L21 AlMnCo₂; r²SCAN; cell volume per atom 11 A^3/atom